{"compound": "a-Si3N4 slab carrying 4.3 F and 4.3 NH per nm² of surface", "system": "etch step (*N)3SiF + FNO(g) → (*N)2SiF2 + *N(NO) (FNO breaking the Si-N back bond), reacting Si: initial d(Si-F) = 1.58 Å, d(Si-N) = 1.73, 1.77, 1.80 Å, 1.77 Å bond broken, 1.16 nm² supercell", "method": "rev-vdW-DF2//r2SCAN+rVV10", "remark": "r2SCAN+rVV10 missed its lab check on barriers; a lower path may exist; its edge-sharing tetrahedra may be unusually reactive; one patch of a glass that a learned potential made; one site of one small amorphous model; the saddle may be that of another motion; the surface is metastable, as it has a lower form", "Ea (from the adsorbed state) [eV]": 0.54, "ΔE‡ measured from the separated reactants [eV]": 0.10, "backward barrier [eV]": 1.07}
{"compound": "trivalent Si center back-bonded to two Si atoms and one O atom near the Si(001)/HfSiO4 interface", "system": "0.7 Å into the Si from interface 1, the upper (001) face of Si against HfSiO4, total charge +1, reaction: Si-H + H in a bond of the channel → bare Si + H2", "method": "r2SCAN meta-GGA", "remark": "one path at one site in one model; the reactants have a lower arrangement; the same calculation in HSE06 missed its lab check", "barrier for the forward reaction [eV]": 0.92, "ΔE_rxn [eV]": 0.27}